{"compound": "Zn3Hg2S4Te", "space_group": "Imm2", "method": "GGA-PBEsol", "density of states N(E) averaged over approximately EF ± 0.2 eV [states/eV per atom]": 0.038}